compound  symmetry  theory  harmonic average of the effective mass of holes over crystal directions [m_0]
O8 Si2 Sn1 Ti1  Immm, orthorhombic  PBE+U  1.606